DFT results

r2SCAN meta-GGA gives amorphous Si68Al20Y12 oxide (remark: a learned potential made the glass) a static dielectric constant of 5.636.
r2SCAN meta-GGA gives melt-quenched amorphous Lu-doped Ta2O5 (12 cation % Lu) (remark: a learned potential made the glass) a static dielectric constant of 20.084.
r2SCAN meta-GGA predicts that amorphous Si60H21C19 at 2.053 g/cm³ (remark: a learned potential made the glass) has a static dielectric constant of 11.899.
r2SCAN meta-GGA predicts that melt-quenched amorphous Ge-Ti-Ga-Ta-O (cation ratio Ge:Ti:Ga:Ta = 40:27:25:8) (remark: a learned potential made the glass) has a static dielectric constant of 12.422.
r2SCAN meta-GGA gives amorphous Al87Si13 oxide (remark: a learned potential made the glass) a static dielectric constant of 7.786.
r2SCAN meta-GGA predicts that melt-quenched amorphous Zr25.8Al13.9O36.2N24.1 (remark: a learned potential made the glass) has a static dielectric constant of 23.335.
r2SCAN meta-GGA predicts that amorphous Ta77Ga14Si9 oxide (remark: a learned potential made the glass) has a static dielectric constant of 14.645.
r2SCAN meta-GGA predicts that amorphous Si61Ca22B17 oxynitride with 58% N (remark: a learned potential made the glass) has a static dielectric constant of 9.215.
r2SCAN meta-GGA gives melt-quenched amorphous Na-doped SiO2 (24 cation % Na) (remark: a learned potential made the glass) a static dielectric constant of 5.125.
r2SCAN meta-GGA gives melt-quenched amorphous Ti-doped Al2O3 (23 cation % Ti) (remark: a learned potential made the glass) a static dielectric constant of 12.196.
r2SCAN meta-GGA gives melt-quenched amorphous Si32.1B7.5O30.2N30.2 (remark: a learned potential made the glass) a static dielectric constant of 5.514.
r2SCAN meta-GGA gives melt-quenched amorphous Si-Al-Mg-O (cation ratio Si:Al:Mg = 46:31:23) (remark: a learned potential made the glass) a static dielectric constant of 6.335.